Computed values

Calculations on MoNiP(0001) surface (No. 189) (outermost layer Mo3P, subsurface Ni3P2) with DFT (r2SCAN) yield a work function of 4.55 eV.
With DFT (r2SCAN), we obtain for the (10-11) surface of CaHg2 (P6/mmm) (ending in Hg over Ca) a work function of 3.32 eV.
Calculations on Nb2PtSe2S4 (No. 12) with r2SCAN+rVV10 yield a layer height h from lowest to highest nucleus of 4.00 Å, a basal spacing of the crystal of 6.11 Å and a distance of closest approach between atoms of different layers of 3.47 Å.
Calculations on alpha-Fe6Ga5(001) surface (outermost layer Fe, subsurface Ga) with DFT (r2SCAN) yield a work function of 4.13 eV.
Calculations on Zr3Au2Al(111) surface (No. 227) (outermost layer 3 Al, subsurface Au and, on the other side, outermost layer Au, subsurface 3 Zr) with DFT (r2SCAN) yield a mean E_surf of 1.77 J/m^2 and a mean tensile surface stress τ (in-plane average) of 1.0 N/m.
With r2SCAN+rVV10 with HSE06 band edges, we obtain for the point defect V_Cl in beta-ThCl4 (growth conditions giving the lowest defect formation energy) (remark: further charges may be stable) a formation energy ΔEf with the Fermi level at the center of the bandgap of -0.54 eV.
Calculations on the point defect N_S in Ag2MgSiS4 (No. 82) with r2SCAN with HSE06 band edges (remark: further charges may be stable) yield a number of unpaired electrons per defect of charge 0 of 1 and a number of unpaired electrons per defect of charge -1 of 0.00.
Calculations on the (11-20) surface of SrNiO3 (P63mc) (ending in O over SrNiO) with r2SCAN+U yield an outward relaxation of surface O atoms relative to the slab center of -0.14 Å.